DFT results

vdW-DF2 gives NiGaSn2O6 [R3] a net spin moment of 0.15 Bohr magnetons per atom.

DFT-LDA gives U2Ir2In [P4/mbm] a net spin moment of 0.14 Bohr magnetons per atom.

DFT (PBEsol) predicts that MnNiSe3 [R-3] (remark: not the ground state) has a net spin moment of 0.40 Bohr magnetons per atom.

OFR2 gives RuCo4Ni2 [I4mm] a net spin moment of 1.05 Bohr magnetons per atom.